{"formula": "a-InGaZnO4 model prepared by cooling at 3 K/ps", "case": "O atom (neighbours Ga at 1.84 Å (which has 4 O), Ga at 1.88 Å (4 O), In at 2.09 Å (6 O)), quenched, defect-free, sample ID 7", "xc": "HSE06 ΔSCF on r2SCAN geometries", "remark": "not checked against measurements; a learned potential made the glass", "core-electron binding energy shift ΔCEBE of O 1s from the O mean in the defect-free film [eV]": 0.23}